Calculated properties

Nb9FeRu2 [C2/m, monoclinic] | PBEsol | compression modulus: 217 GPa
HgAl2Se2Te2 [C2, monoclinic] | r2SCAN | lowest optical-branch frequency at the BZ center (negative for an imaginary mode): 35.85 cm⁻¹
BaMnAs [P4/nmm, tetragonal], lattice fixed to that of BaMnP | PBEsol | net magnetization: 0.59 μB per atom
Ta2Ti2CN [Imm2, orthorhombic] | PBEsol | formation energy: -0.90 eV per atom
Hf3BN2 [Immm, orthorhombic] | r2SCAN | formation energy: -1.57 eV per atom
CsLuTe2 [R-3m, rhombohedral] | HSE06 | computed energy band gap: 2.01 eV
ZrTe2 (zirconium ditelluride) [R-3m, rhombohedral] | rVV10 | mean atomic volume: 32.4 A^3/atom
RuPd3 [Pm-3m, cubic] | BEEF-vdW | lowest optical-branch frequency at the BZ center (negative for an imaginary mode): 147.2 cm⁻¹
Ti2AgPdGa2 [P-6m2, hexagonal], at p = 12 GPa | HSEsol | mean density of states in a window of roughly ±0.2 eV centred on EF: 0.429 states/eV per atom
Cd2Si [Fm-3m, cubic] | PET-OMAD-S (machine-learned potential) | formation energy: 0.19 eV per atom
VRuO4 [Cmmm, orthorhombic] | HSE06 (remark: doubtful: the cells may be in different spin or electronic states, so their differences needn't come from the stated change; without LO-TO splitting) | ω_max(Γ): 739 cm⁻¹
NaBa4AgC2O10 [I-42m, tetragonal], at p = 12 GPa | r2SCAN | unit-cell edge length a: 5.728 Å | c lattice constant: 14.62 Å | theoretical density: 5.984 g cm⁻³ | mean nearest-neighbour (NN) spacing: 1.815 Å | mean distance d_avg of the 4 nearest atoms from the Ag site: 1.938 Å
HgZn3S2Te2 [P3m1, trigonal] | LDA | formation energy: -0.42 eV per atom
YCuSe2 [R-3m, rhombohedral] | TASK | hole effective mass mh* harmonically averaged over directions: 0.608 m₀
LiAuH2 [R-3m, rhombohedral] | HSE06 | computed energy band gap: 1.02 eV
Sc3Zn2Cd [P4/mmm, tetragonal], lattice fixed to that of Sc3Zn2In | r2SCAN | basal-plane ρe-ph at 300 K: 28.01 μΩ cm | 300 K lattice-scattering resistivity along c: 28.71 μΩ cm | electron-phonon mass enhancement parameter λ: 0.309 | mean free path le of conduction electrons at 300 K: 4.972 nm